[hybrid DFT (HSE06)] orthorhombic Pt2Ru5 [Immm], (010)-oriented surface, 9.5 Å film: electronic density of states near the Fermi level (within about 0.2 eV) = 0.905 states/eV per atom
[hybrid DFT (HSE06)] Rb4In4PoTe3 [Cm] (remark: doubtful: it includes the strain energy of another functional's geometry): formation energy = -0.74 eV per atom
[N12] stannite-type InMn2CuSe4, neutral antisite copper on the manganese sublattice, 32-atom cell, from the pure elements (remark: doubtful: it includes the strain energy of another functional's geometry): formation energy E_f = 0.32 eV
[hybrid DFT (HSE06)] Ba2CuO3 [Immm], Sc substituting for Cu, 1 in 5 (remark: doubtful: a missing or small moment may come from starting with too little spin, or none): electronic density of states near the Fermi level (within about 0.4 eV) = 0.108 states/eV per atom
[SCAN] rhombohedral HgCa2I4 [R-3m], neutral vacancy on the mercury sublattice, 28-atom cell, from the pure elements (remark: doubtful: it includes the strain energy of another functional's geometry): formation energy E_f = -0.14 eV
[DFT (r2SCAN)] GaAl3B4CN7 [P1], close pair (remark: doubtful: the cells may differ in a second way, such as a distortion that only some of them made, so their differences needn't come from the stated change): computed largest eigenvalue gap in the neighborhood of the Fermi level = 3.025 eV, computed energy gap between occupied and unoccupied states = 3.025 eV
[GAM] orthorhombic Pt3PdZr2Si4 [C222]: electronic density of states near the Fermi level (within about 0.4 eV) = 0.519 states/eV per atom
[AM05] SrZnAsF, (100) film, about 8 Å thick, with Bi for the outermost As: electron affinity (EA) = 2.27 eV